First-principles data

formula; case; functional; remark; adsorption energy (negative if bound) [eV]
GaMe3 adsorbed on Si(100)-(2×1), with one OH and one H on each dimer, and every OH on the same side of the row; 0.85 intact molecules per nm²; RPA+rSE@PBEsol//r2SCAN+rVV10; not checked against measurements; -0.91
Si2Cl6/anatase-TiO2(101), clean surface; 0.86 intact molecules per nm²; ωB97M-V//r2SCAN+rVV10; "not checked against measurements; at best metastable, as a reacted form is lower in r2SCAN+rVV10"; -0.95